{"compound": "intermediate of the gas-phase silylation Rh(MeCp)(chd) + SiH4 → Rh(SiH3)(chd) + MeCpH", "system": "singlet, whose only reacting bonds are the old Rh-C and the new Rh-Si, off the path; MeCpH: 1-methylcyclopentadiene, chd: 1,3-cyclohexadiene", "method": "ωB97M-V//ωB97X-D3(BJ)", "remark": "not checked against measurements", "enthalpy minus the summed enthalpies of the isolated reactants, all at 298 K [kJ mol⁻¹]": -18.4}
{"compound": "a shorted capacitor of polar (Pca21) Hf0.5Zr0.5O2 (001) between Ti-ended TiN(111) electrodes", "system": "8 cation planes thick, ordered alloy, rock-salt TiN strained to fit the film, abrupt single-domain model, polarization counted from cubic fluorite, with V in place of all the outermost cations and 1/2 O added for each outermost cation at its top interface, polarized away from the top interface", "method": "PBEsol on r2SCAN+rVV10 geometries", "remark": "the same calculation in HSE06 missed its lab check; some inner layers became distorted; sensitive to spin", "electron SBH at the interface on the tail side of the polarization vector [eV]": 1.90, "electron Schottky barrier height with polarization pointing toward the interface [eV]": 0.45, "Schottky barrier for holes ΦBp (P away from the contact) [eV]": 2.15, "Φp (P pointing toward the interface) [eV]": 3.60}
{"compound": "wurtzite GaN", "space_group": "P63mc", "system": "Mn on Ga's site next to Zn on Ga's site, charge 0, spin 3/2, about Cs symmetry, nucleus: Ga with 4 N at 1.93 to 1.97 Å, 3.17 Å from the atom with the most spin, mean of 2 alike", "method": "r2SCAN on HSE06 geometries", "nuclear quadrupole coupling constant (NQCC) of gallium-69 [MHz]": 10.6, "site spin magnetisation (Voronoi-cell integration) [electrons]": 0.014}
{"compound": "dissociation of adsorbed HCO into CO* and H* on Al-terminated ZrAl₃(110) (D0₂₃ structure)", "method": "rev-vdW-DF2", "remark": "not checked against measurements", "reaction energy with each species adsorbed separately [eV]": 0.27}
{"compound": "Sb_2 on clean NiAl(110)", "system": "adsorption only, no surface reaction", "method": "r2SCAN+rVV10", "remark": "this method missed its lab check", "energy change on going from the flat-lying to the heaped or upright form [eV]": 2.84}
{"compound": "bixbyite indium sesquioxide", "system": "Ir at the In position, In sublattice position coordinated by 6 O atoms, mean separation 2.18 Å, total spin magnetization 3 μB (charge state +3), 2 μB (charge state +2)", "method": "DFT-HSE06", "remark": "the host itself traps this carrier about as well", "(+3/+2) charge transition level above the VBM [eV]": 0.32, "(+3/+2) charge transition level below the CBM [eV]": 2.28}
{"compound": "SiI₃* → SiI₂* + I* on the Si-terminated (101̄1) surface of hexagonal MoSi₂", "method": "harmonic transition-state theory on RPBE//rev-vdW-DF2", "remark": "the surface itself rearranges; an adsorbate has partly split; further bonds break past the saddle", "log10(k1/s⁻¹), forward step, T = 200 °C": 12.1, "log10(k1/s⁻¹), forward step, T = 300 °C": 12.2, "log10(k1/s⁻¹), forward step, T = 400 °C": 12.3}
{"compound": "AlN (aluminum nitride)", "system": "pair made of Zn at the Al position and a N vacancy defect, charge -1, spin 1/2, about Cs symmetry, nucleus: N with 4 Al at 1.88 to 1.90 Å, 3.72 Å from the atom with the most spin, mean of 2 alike", "method": "PBEsol on HSE06 geometries", "isotropic ¹⁴N hfcc [MHz]": 11.7, "nitrogen-14 anisotropic hyperfine parameter (A∥ − a)/2 [MHz]": 1.28, "¹⁴N quadrupole coupling constant e²qQ/h [MHz]": -0.21, "site spin magnetisation (Voronoi-cell integration) [electrons]": 0.030}
{"compound": "ZnSe (zinc(II) selenide)", "system": "pair made of Cl at the Se position and N at the Se position, charge 0, Cs symmetry, local vibrational mode: the 3rd highest of 4, mainly a stretch of Zn-N", "method": "DFT-r2SCAN", "kinetic energy distribution (KED) fraction for the N atom in the defect": 0.91, "kinetic energy distribution (KED) fraction for one zinc atom 1.99 Å from the defect's nitrogen": 0.06, "angle between ⟨111⟩ and the displacement of the defect N atom [degrees]": 8}
{"compound": "association complex formed by ZrHCl₃ and BH₃ in the gas phase before they exchange ligands to yield ZrH₂Cl₂ and BH₂Cl", "system": "singlet state", "method": "PBE0-D3(BJ)//ωB97X-D3(BJ)", "remark": "not checked against measurements", "enthalpy minus the summed enthalpies of the isolated reactants, all at 298 K [kJ mol⁻¹]": -228.0}
{"compound": "α-aluminium oxide", "system": "pair made of Ga at the Al position and an O vacancy defect, charge +1, spin 1/2, about C1 symmetry, nucleus: Al with 5 O at 1.78 to 1.96 Å, 2.88 Å from the atom with the most spin", "method": "DFT-HSE06", "remark": "this charge is never the stable one; the isotropic part lacks core polarization", "²⁷Al isotropic hyperfine coupling constant [MHz]": 13.5, "²⁷Al anisotropic hyperfine constant b (A∥ = a + 2b) [MHz]": 4.03}
{"compound": "beta-silicon nitride", "system": "pair made of Ge at the Si position and Ge at the Si position, spin state with total moment 0 μB for defect charge 0 and 1 μB for defect charge -1", "method": "DFT-r2SCAN", "remark": "one charge is never the lowest (negative U); the pair isn't bound at some charges; such values missed their lab check", "Franck–Condon energy EFC in final charge state 0, from the ground-state geometry of initial charge state -1 [eV]": 1.65, "Huang-Rhys parameter for charge state 0, from the relaxed geometry of charge state -1": 36, "effective mode energy in charge state 0, one-dimensional 0/-1 configuration coordinate [meV]": 42, "effective mode energy in charge state -1, one-dimensional 0/-1 configuration coordinate [meV]": 39, "emission bandwidth at 0 K for hole capture by a center of charge -1 [eV]": 0.68}
{"compound": "SiHCl2 adsorbed on Ru/Si-terminated CsCl-type RuSi(110) precovered with 12.3 O per nm²", "system": "0.97 nm² cell", "method": "optB88-vdW//rev-vdW-DF2", "remark": "the same calculation in rev-vdW-DF2 missed its lab check on clean surfaces; the surface itself rearranges; the layer rearranges into a lower form than its reference; the search may have missed a lower arrangement of the layer; may include a further rebuilding of the surface", "formation energy referenced to gas-phase HCl, SiH₄ and H₂ [eV]": -1.82, "adsorption energy penalty vs. the clean surface (positive = weaker binding) [eV]": 1.23}
{"compound": "amorphous InGaO_x (In/Ga = 2/1)", "system": "O atom (bonded to 1 In and 2 Ga; 3.47 Å from the defect) at an O vacancy (charge +2; the missing O was bonded to 2 In and 2 Ga; nearest metals In at 1.8 Å, Ga at 2.1 Å, In at 2.2 Å, Ga at 2.6 Å and Ga at 3.4 Å)", "method": "HSE06 on r2SCAN geometries", "remark": "such values missed their lab check; a learned potential made the glass; includes a lasting rearrangement of the glass", "¹⁷O QCC (C_Q) [MHz]": -3.83}
{"compound": "gas-phase dissociative ionization e⁻ + NbCl4(NHtBu) → NbCl3(NHtBu)⁺ + Cl + 2 e⁻", "method": "PBE0-D3(BJ)//ωB97X-D3(BJ)", "remark": "not checked against measurements", "thermochemical onset at 0 K [eV]": 9.93}
{"compound": "gaseous Nb(SiMe3)F4", "system": "name: tetrafluoro(trimethylsilyl)niobium", "method": "PBE0-D3(BJ)//ωB97X-D3(BJ)", "remark": "not checked against measurements", "vertical IE [eV]": 9.11, "adiabatic ionisation energy to the rearranged cation [eV]": 7.13, "VEA [eV]": 0.91, "adiabatic electron affinity [eV]": 1.71, "vertical detachment energy of the anion [eV]": 2.37}
{"compound": "Ruddlesden-Popper phase Sr₅Ti₄O₁₃ with 2 La-for-Sr and 2 Al-for-Ti substitutions per 2 formula units", "system": "most stable configuration found, cell and ions fully relaxed, P1̄ symmetry", "method": "r2SCAN+rVV10", "remark": "not checked against measurements; its symmetry isn't settled", "avg. bond distance for Sr [Å]": 2.698, "shortest bond distance involving strontium [Å]": 2.477, "Sr-site ECoN": 10.3, "largest deviation of Sr from its ideal lattice site [Å]": 0.05, "avg. bond distance for La [Å]": 2.679, "shortest bond distance involving lanthanum [Å]": 2.575}
{"compound": "Ti at the Σ3 (112)[1-10] symmetric tilt grain boundary (coherent twin) in bcc W", "system": "substituting for W, 8.13 solute atoms per nm²", "method": "PBEsol + Landauer transport", "remark": "the same calculation in r2SCAN missed its lab check on pure metals' clean boundaries; the solute hardly binds there; the solute's site lies off the boundary plane; the solute changed the boundary's structure; the functionals differ widely on the added resistance; may not be converged", "impurity-induced excess boundary resistance (resistance × area) [fΩ m²]": 0.12, "areal resistance [fΩ m²]": 1.08, "mean reflection coefficient for electrons [%]": 50.0, "G/A (Landauer) [×10¹⁵ S/m²]": 0.4609}
{"compound": "B3-type Al₀.₇₅Sc₀.₂₅N with cation-site occupancies of 8.33% Ca and 8.33% Zr", "system": "cell and ions relaxed to zero stress, single Al₂₈Sc₁₂Zr₄Ca₄N₄₈ SQS cell", "method": "r2SCAN+rVV10", "effective coordination of Al atoms": 4.0, "mean bond length of aluminum atoms [Å]": 1.920, "effective coordination of Sc atoms": 3.9, "mean bond length of scandium atoms [Å]": 2.071, "effective coordination of Ca atoms": 4.0, "mean bond length of calcium atoms [Å]": 2.280}
{"compound": "interstitial H near the interface of Hf₀.₅Zr₀.₅O₂/SiO₂ on Si(001)", "system": "2.3 Angstrom into the amorphous Hf₀.₅Zr₀.₅O₂ layer from interface 2, the first SiO₂–Hf₀.₅Zr₀.₅O₂ interface, bonded to 1 O at charge +1, to 2 Hf at charge -1", "method": "DFT-HSE06", "remark": "one site in one model; the H stays a proton, with its electrons on the stack's own atoms; this method missed its lab check", "A_iso(91Zr) of the atom with the highest spin population, q = 0 [MHz]": -97.5}
{"compound": "monoclinic hafnium dioxide", "space_group": "P2₁/c", "system": "pair made of Mg at the Hf position and H in an interstitial position, overall spin moment 1 μB when the defect charge is -2, 0 μB when it is -3, metastable arrangement when it is -2", "method": "DFT-r2SCAN", "remark": "one charge is never the lowest (negative U); the pair isn't bound at some charges; from an extrapolated curve; such values missed their lab check", "Franck–Condon energy EFC in final charge state -3, from the ground-state geometry of initial charge state -2 [eV]": 2.95}
{"compound": "ordered Hf₀.₅Zr₀.₅O₂", "space_group": "Pc", "system": "pair made of Al at the Hf position and Y at the Zr position, polar orthorhombic phase, Hf and Zr in alternate (001) planes, charge -1, spin 1/2, about C1 symmetry, nucleus: Al with 6 O at 1.91 to 2.02 Å, part of the defect, 1.93 Å from the atom with the most spin", "method": "DFT-HSE06", "remark": "this charge is never the stable one", "²⁷Al quadrupolar coupling constant [MHz]": 3.18, "asymmetry parameter of the electric-field-gradient (EFG) tensor": 0.67, "site spin magnetisation (Voronoi-cell integration) [electrons]": -0.009, "integrated s spin density inside the atomic PAW sphere [electrons]": -0.003, "integrated p spin density inside the atomic PAW sphere [electrons]": -0.005, "d-projected spin magnetization within the atom's PAW sphere [electrons]": -0.001}
{"compound": "ordered Mg₀.₁₂₅Zn₀.₈₇₅Se", "space_group": "F4̄3m", "system": "Ag at the Zn position, alloy with ordered site occupancy, 4b crystallographic site with 4 adjacent selenium atoms, 2.47 Å away on average", "method": "DD-RSH-CAM", "remark": "a further charge may be stable; this method missed its lab check", "highest stable defect charge state [e]": 0.00, "lower end of the stable charge-state range [e]": -1}
{"compound": "hexagonal lanthanum(III) oxide", "system": "pair made of F at the O position and an O vacancy defect, charge -2, spin 3/2, on the O site with 6 La at a mean 2.73 Å and the O site with 4 La at a mean 2.39 Å, about Cs symmetry, nucleus: La with 5 O at 2.35 to 3.02 Å and 1 F at 2.91 Å, with the most spin, mean of 2 alike", "method": "r2SCAN on HSE06 geometries", "remark": "the ground state is unsure", "site spin magnetisation (Voronoi-cell integration) [electrons]": 0.390}